Computed values

- gas-phase reaction In(OtBu)3 + NH3 → In(NH2)(OtBu)2 + tBuOH: r2SCAN-D4//PBE0-D3(BJ) (remark: not checked against measurements; the saddle lies below the separated products; the reactants first form a complex; the barrier from the reactants' complex may be much higher) one-step barrier height in enthalpy at 298 K with respect to the free reactants -43.5 kJ/mol